Cs₃CePu₂S₆ (space group No. 12)
functional: r²SCAN+rVV10
formation energy: -2.01 eV per atom

Ba₂Ca₃Sb₄ (space group No. 14)
functional: r²SCAN+rVV10
mean Bader basin volume (Ba): 30.4 Å³
mean Bader basin volume (Ca): 15.6 Å³
mean Bader basin volume (Sb): 49.1 Å³

Sc₂Zn₃Al₃ (space group No. 6)
functional: DFT-r2SCAN
plasma frequency: 4.68 eV
rms Fermi velocity: 5.69 ×10⁵ m/s
resistivity times mean free path: 14.0 ×10⁻¹⁶ Ω m²
lowest plasma frequency: 4.51 eV
highest plasma frequency: 4.99 eV
resistivity times mean free path along best axis: 10.5 ×10⁻¹⁶ Ω m²

VRhGe (space group Pnma)
functional: DFT-r2SCAN
states at the Fermi level per eV per atom of its element (V 3d): 1.44
states at the Fermi level per eV per atom of its element (Rh 4d): 0.52
states at the Fermi level per eV per atom of its element (Ge 4s): 0.032
states at the Fermi level per eV per atom of its element (Ge 4p): 0.23